Computed values

An In atom (neighbours O at 2.09, 2.12, 2.20 and 2.27 Å; H at 1.82 Å; nearest metal Zn at 3.02 Å; 1.82 Å from the defect) at interstitial H (charge -1; as H on metal; nearest metals In at 1.8 Å, In at 2.0 Å, Ga at 2.7 Å, Zn at 2.7 Å and Zn at 3.0 Å) in amorphous InGaZnO4 was studied in HSE06 on r2SCAN geometries (remark: such values missed their lab check, which had only other elements; a learned potential made the glass; usually not the lowest form at this charge; includes a lasting rearrangement of the glass), where its ¹¹⁵In quadrupolar coupling constant C_Q equals 252 MHz and its quadrupolar asymmetry equals 0.41.
Within harmonic transition-state theory on RPBE//rev-vdW-DF2, the H-transfer step from adsorbed RuHCl(CO)3 to the Ru(0001) surface, RuHCl(CO)3* → RuCl(CO)3* + H* is found to have a lg(k_rev/s⁻¹) at 300 °C, site-normalised, unit coverages of 8.5.